Calculated properties

the reactant-complex minimum on the gas-phase potential energy surface for the oxidative addition RhCl(PF3) + HBr → RhHBrCl(PF3) (triplet electronic state) was studied in ωB97M-V//ωB97X-D3(BJ) (remark: not checked against measurements), where its enthalpy at 298 K with respect to the infinitely separated reactants equals -48.1 kJ mol⁻¹.

Within PBE0-D3(BJ)//ωB97X-D3(BJ), the reactant complex (RC) for the ligand-exchange reaction HfF$_4$ + In(CH$_3$)$_3$ → Hf(CH$_3$)F$_3$ + In(CH$_3$)$_2$F in the gas phase (singlet spin state) (remark: not checked against measurements) is found to have an enthalpy at 298 K with respect to the infinitely separated reactants of -30.8 kJ mol⁻¹.

the reactant complex of the gas-phase protolysis RhCl(CO)2 + CH3SH → Rh(CH3S)(CO)2 + HCl (singlet) was studied in PBE0-D3(BJ)//ωB97X-D3(BJ) (remark: not checked against measurements), where its enthalpy at 298 K with respect to the infinitely separated reactants equals -134.1 kJ mol⁻¹.

Within ωB97M-V//ωB97X-D3(BJ), the product complex of the gas-phase protolysis WH2Cp2 + HBr → WH2CpBr + CpH (singlet spin state) (remark: not checked against measurements) is found to have an enthalpy at 298 K with respect to the infinitely separated reactants of -15.7 kJ mol⁻¹.

the reactant adduct in the vapor-phase protolysis step RuCl4 + HCOOH → Ru(HCOO)Cl3 + HCl (calculated as a singlet) was studied in PW6B95-D3(BJ)//ωB97X-D3(BJ) (remark: not checked against measurements; a ground state's spin is unsure), where its enthalpy at 298 K with respect to the infinitely separated reactants equals -49.0 kJ mol⁻¹.

Within ωB97M-V//ωB97X-D3(BJ), the reactant complex of the gas-phase ligand exchange Al(C2H5)2(CH3) + Al(CH3)3 → Al(C2H5)(CH3)2 + Al(C2H5)(CH3)2 (singlet spin state) (remark: not checked against measurements) is found to have an enthalpy at 298 K with respect to the infinitely separated reactants of -89.6 kJ mol⁻¹.

the reactant complex (RC) for the ligand-exchange reaction WOF$_4$ + SiH$_2$I$_2$ → WOF$_3$I + SiH$_2$FI in the gas phase (singlet spin state) was studied in r²SCAN-D4//ωB97X-D3(BJ) (remark: not checked against measurements), where its enthalpy at 298 K with respect to the infinitely separated reactants equals -23.0 kJ mol⁻¹.

the reactant complex of the gas-phase ligand exchange Ir(EtCp)(CO)2 + Al(CH3)3 → Ir(CH3)(CO)2 + Al(EtCp)(CH3)2 (singlet spin state) was studied in r²SCAN-D4//ωB97X-D3(BJ) (remark: not checked against measurements), where its enthalpy at 298 K with respect to the infinitely separated reactants equals -63.7 kJ mol⁻¹.

the product complex of the gas-phase protolysis Rh(EtCp)(cod) + HI → Rh(cod)I + EtCpH (singlet; EtCpH: 1-ethylcyclopentadiene, cod: 1,5-cyclooctadiene) was studied in PBE0-D3(BJ)//ωB97X-D3(BJ) (remark: not checked against measurements), where its enthalpy at 298 K with respect to the infinitely separated reactants equals -45.8 kJ mol⁻¹.

Within PW6B95-D3(BJ)//ωB97X-D3(BJ), the reactant complex (RC) of MoOF$_4$ + CH$_3$CH(CH$_3$)OH → MoO(CH$_3$CH(CH$_3$)O)F$_3$ + HF, a gas-phase protolysis (singlet spin state) (remark: not checked against measurements) is found to have an enthalpy at 298 K with respect to the infinitely separated reactants of -77.6 kJ mol⁻¹.

Within PW6B95-D3(BJ)//ωB97X-D3(BJ), the reactant complex of the gas-phase abstraction Sc(acac)3 + OH → Sc(CH3C(O)CHC(CH2)O)(acac)2 + H2O (doublet; acac: acetylacetonate) (remark: not checked against measurements) is found to have an enthalpy at 298 K with respect to the infinitely separated reactants of -43.8 kJ mol⁻¹.

Within r²SCAN-D4//ωB97X-D3(BJ), the reactant complex of the gas-phase abstraction Al(CH3CH(CH3)O)(CH3)2 + CF3 → Al(CH3CH(CH2)O)(CH3)2 + CHF3 (S = 1/2) (remark: not checked against measurements) is found to have an enthalpy at 298 K with respect to the infinitely separated reactants of -19.5 kJ mol⁻¹.

the pre-reaction complex of the gas-phase oxidative addition IrH(PF$_3$)$_3$ + N$_2$H$_4$ → IrH(NH$_2$)$_2$(PF$_3$)$_3$ (singlet spin state) was studied in ωB97M-V//ωB97X-D3(BJ) (remark: not checked against measurements; strong spin-orbit coupling is left out), where its enthalpy at 298 K with respect to the infinitely separated reactants equals -91.3 kJ mol⁻¹.

Within PW6B95-D3(BJ)//ωB97X-D3(BJ), the reactant complex of the gas-phase abstraction Hf(N(CH3)2)3Cp + CH3 → Hf(CH3NCH2)(N(CH3)2)2Cp + CH4 (S = 1/2) (remark: not checked against measurements) is found to have an enthalpy at 298 K with respect to the infinitely separated reactants of -10.9 kJ mol⁻¹.

Within r²SCAN-D4//ωB97X-D3(BJ), an intermediate of the gas-phase ligand exchange Ir(acac)3 + BH3 → IrH(acac)2 + BH2OC(CH3)(CHC(CH3)(O)) (singlet, with both the old and the new bonds; acac: acetylacetonate) (remark: not checked against measurements) is found to have an enthalpy at 298 K with respect to the infinitely separated reactants of -93.6 kJ mol⁻¹.

the pre-reaction complex of the gas-phase protolysis Mo(CH$_3$O)Cl$_4$ + CH$_3$OH → Mo(CH$_3$O)$_2$Cl$_3$ + HCl (S = 1/2) was studied in r²SCAN-D4//ωB97X-D3(BJ) (remark: not checked against measurements), where its enthalpy at 298 K with respect to the infinitely separated reactants equals -79.7 kJ mol⁻¹.

Within PW6B95-D3(BJ)//ωB97X-D3(BJ), the reactant complex of the gas-phase oxidative addition Rh(EtCp)(CO) + PH3 → RhH(EtCp)(PH2)(CO) (singlet) (remark: not checked against measurements) is found to have an enthalpy at 298 K with respect to the infinitely separated reactants of -184.4 kJ mol⁻¹.

Within r²SCAN-D4//ωB97X-D3(BJ), an intermediate of the gas-phase silylation Ir(hfac)(CO)2 + SiH4 → Ir(SiH3)(CO)2 + Hhfac (singlet, whose only reacting bonds are the old Ir-O and the new Ir-Si; Hhfac: hexafluoroacetylacetone (enol), hfac: hexafluoroacetylacetonate) (remark: not checked against measurements) is found to have an enthalpy at 298 K with respect to the infinitely separated reactants of -37.0 kJ mol⁻¹.

Within ωB97M-V//ωB97X-D3(BJ), the encounter complex of Ti(CH$_3$)Cl$_3$ and CH$_3$CH(CH$_3$)OH in the gas-phase protolysis yielding Ti(CH$_3$CH(CH$_3$)O)Cl$_3$ and CH$_4$ (singlet spin state) (remark: not checked against measurements) is found to have an enthalpy at 298 K with respect to the infinitely separated reactants of -52.3 kJ mol⁻¹.

a gas-phase ligand-exchange intermediate (reactants WO2Cl2 + AlH(CH3)2, products WH(O)2Cl + Al(CH3)2Cl) (total spin 0, having both the existing and the new bonds) was studied in ωB97M-V//ωB97X-D3(BJ) (remark: not checked against measurements), where its enthalpy at 298 K with respect to the infinitely separated reactants equals -105.2 kJ mol⁻¹.

Within PW6B95-D3(BJ)//ωB97X-D3(BJ), the reactant complex of the gas-phase ligand exchange Nb(CH3)3Cl2 + SiH3N(CH3)2 → Nb(N(CH3)2)(CH3)3Cl + SiH3Cl (singlet) (remark: not checked against measurements) is found to have an enthalpy at 298 K with respect to the infinitely separated reactants of -12.3 kJ mol⁻¹.

Within ωB97M-V//ωB97X-D3(BJ), the reactant complex of the gas-phase abstraction Pt(CH3)2(cod) + F → Pt(CH2)(CH3)(cod) + HF (doublet; cod: 1,5-cyclooctadiene) (remark: not checked against measurements) is found to have an enthalpy at 298 K with respect to the infinitely separated reactants of -190.9 kJ mol⁻¹.

the reactant complex (RC) for the abstraction CrO$_2$Cl$_2$(g) + SiCl$_3$(g) → CrO$_2$Cl(g) + SiCl$_4$(g) (S = 1/2) was studied in r²SCAN-D4//ωB97X-D3(BJ) (remark: not checked against measurements), where its enthalpy at 298 K with respect to the infinitely separated reactants equals -7.8 kJ mol⁻¹.

the reactant complex of the gas-phase ligand exchange CuCl + GeH4 → CuH + GeH3Cl (singlet) was studied in ωB97M-V//ωB97X-D3(BJ) (remark: not checked against measurements), where its enthalpy at 298 K with respect to the infinitely separated reactants equals -86.3 kJ mol⁻¹.

a gas-phase ligand-exchange intermediate (reactants WBr5 + AlH(CH3)2, products WHBr4 + Al(CH3)2Br) (doublet, with both the old and the new bonds, off the path) was studied in PW6B95-D3(BJ)//ωB97X-D3(BJ) (ωB97X-V for some structures) (remark: not checked against measurements; strong spin-orbit coupling is left out), where its enthalpy at 298 K with respect to the infinitely separated reactants equals -162.3 kJ mol⁻¹.

the reactant complex of the gas-phase oxidative addition Rh(C2H4)Cp + SiHCl3 → RhH(SiCl3)(C2H4)Cp (singlet spin state) was studied in PBE0-D3(BJ)//ωB97X-D3(BJ) (remark: not checked against measurements), where its enthalpy at 298 K with respect to the infinitely separated reactants equals -59.7 kJ mol⁻¹.

the reactant complex of the gas-phase abstraction MoH2(EtCp)2 + CH3 → MoH(EtCp)2 + CH4 (S = 1/2) was studied in r²SCAN-D4//ωB97X-D3(BJ) (remark: not checked against measurements), where its enthalpy at 298 K with respect to the infinitely separated reactants equals -0.9 kJ mol⁻¹.

the reactant complex (RC) for the ligand-exchange reaction AlH(CH$_3$)Cl + BH$_3$ → AlH$_2$Cl + BH$_2$CH$_3$ in the gas phase (singlet spin state) was studied in PBE0-D3(BJ)//ωB97X-D3(BJ) (remark: not checked against measurements), where its enthalpy at 298 K with respect to the infinitely separated reactants equals -178.2 kJ mol⁻¹.

Within r²SCAN-D4//ωB97X-D3(BJ), the reactant-complex minimum on the gas-phase potential energy surface for the protolysis IrCl3 + (CH3)2NNH2 → Ir(CH3N(CH3)NH)Cl2 + HCl (triplet electronic state) (remark: not checked against measurements; strong spin-orbit coupling is left out) is found to have an enthalpy at 298 K with respect to the infinitely separated reactants of -175.4 kJ mol⁻¹.

the reactant complex of the gas-phase oxidative addition Ir(C2H4)Cp + HBr → IrH(C2H4)CpBr (singlet spin state) was studied in ωB97M-V//ωB97X-D3(BJ) (remark: not checked against measurements), where its enthalpy at 298 K with respect to the infinitely separated reactants equals -62.0 kJ mol⁻¹.

Within PBE0-D3(BJ)//ωB97X-D3(BJ), the reactant complex of the gas-phase protolysis Cu(hfac)(cod) + HCl → Cu(cod)Cl + Hhfac (singlet; Hhfac: hexafluoroacetylacetone (enol), cod: 1,5-cyclooctadiene, hfac: hexafluoroacetylacetonate) (remark: not checked against measurements) is found to have an enthalpy at 298 K with respect to the infinitely separated reactants of -30.6 kJ mol⁻¹.

the pre-reaction complex of the gas-phase protolysis MoBr$_4$ + HCOOH → Mo(HCOO)Br$_3$ + HBr (triplet spin state) was studied in PBE0-D3(BJ)//ωB97X-D3(BJ) (remark: not checked against measurements), where its enthalpy at 298 K with respect to the infinitely separated reactants equals -56.9 kJ mol⁻¹.